dissociation of InFBr2 into InFBr and Br in the gas phase by B2GP-PLYP-D3(BJ)//ωB97X-D3(BJ) (remark: not checked against measurements) → ΔE_diss(0 K) 3.11 eV
dissociation of WH2Cl2 into WHCl2 and H in the gas phase by CCSD(T)//ωB97X-D3(BJ) (remark: not checked against measurements) → ΔE_diss(0 K) 2.87 eV